## CsNdS2 [P63/mmc]
r²SCAN+rVV10 results
lattice vibrational free energy at 50 K: 26 meV per atom
lattice vibrational free energy at 100 K: 21 meV per atom
lattice vibrational free energy at 200 K: -2 meV per atom
lattice vibrational free energy at 298 K: -37 meV per atom
lattice vibrational free energy at 600 K: -185 meV per atom
lattice vibrational free energy at 1000 K: -442 meV per atom

## InHf₂(PO₄)₃ [R3̄c, no. 167]
DFT (r2SCAN) results
lattice vibrational free energy at 50 K: 86 meV per atom
lattice vibrational free energy at 100 K: 83 meV per atom
lattice vibrational free energy at 200 K: 72 meV per atom
lattice vibrational free energy at 298 K: 54 meV per atom
lattice vibrational free energy at 600 K: -33 meV per atom
lattice vibrational free energy at 1000 K: -200 meV per atom